Computed values

- clean β-Si<sub>3</sub>N<sub>4</sub>(0001) surface, surface N atom (bonded to 3 Si, and to Si of the adsorbate; 1.5 Å below the adsorbate-free surface's top heavy atom) beside the adsorbed product of the step SiCl3* → SiCl2* + Cl* (earlier: Si2Cl6 dissociates at its bond to SiCl3; SiCl3 = trichlorosilyl), at a coverage of 0.67/nm²: r²SCAN+rVV10 (remark: the surface is metastable, as it has a lower form; the product may have lower forms) shortest bond length N-Si 1.79 Å, longest bond length N-Si 1.85 Å, bond length N-Si (to the adsorbate) 1.93 Å